{"formula": "Ni2Al3", "sg": "P-3m1, no. 164", "case": "N_i defect", "xc": "GGA-PBEsol", "remark": "not checked against measurements", "formation energy relative to the most stable N site in the extreme Ni-rich limit, where a native defect has zero formation energy [eV]": 0.00, "formation energy relative to the most stable N site in the extreme Al-rich limit, where a native defect has zero formation energy [eV]": 0.82, "defect formation energy relative to the lowest-energy N site, with chemical potentials halfway between their extremes [eV]": 0.36}
{"formula": "Sc(N(CH3)2)2 adsorbed on Al/Sc-terminated Al3Sc(111)", "xc": "rev-vdW-DF2", "total net Bader charge summed over the adsorbate atoms [e]": 0.05, "adsorption-induced work function change at a coverage of one adsorbate per 1.16 nm² [eV]": -1.16, "highest harmonic vibrational frequency of the adsorbate [cm-1]": 3005}
{"formula": "the first transition state in the aqueous cleavage of the Si-N bond of Si(OH)3-NHBH2 (a cluster model of SiBN) by OH⁻", "case": "3 further explicit waters, etchant at 1 mol/L, associative path; at this point: Si-O forms", "xc": "ωB97M-V/SMD//B3LYP-D4", "Si–N(leaving group) Wiberg bond index": 0.63, "charge of the central Si in Knizia's intrinsic atomic orbital scheme [e]": 1.85, "charge of the departing N atom in the intrinsic atomic orbital basis [e]": -0.95, "WBI(Si–O, forming)": 0.24}
{"formula": "amorphous In-Ga-Zn oxide (In:Ga:Zn = 2:3:1)", "case": "Ga atom (bonded to 4 O; to 5 O without the defect; 3.57 Å from the defect) at interstitial H (charge -1; as H on metal; nearest metals Ga at 1.5 Å, Ga at 1.9 Å, Ga at 3.1 Å, Ga at 3.6 Å and In at 3.8 Å)", "xc": "r²SCAN", "remark": "not checked against measurements; a learned potential made the glass; usually not the lowest form at this charge; includes a lasting rearrangement of the glass; without the cell's charged background, about 0.2 eV higher per unit of positive charge; with the core hole its sign may differ", "Ga 1s BE shift (initial state only) vs. mean Ga BE of the defect-free film [eV]": -0.10, "Ga 1s binding energy shift in the initial-state approximation, relative to the same atom without the defect [eV]": 0.08}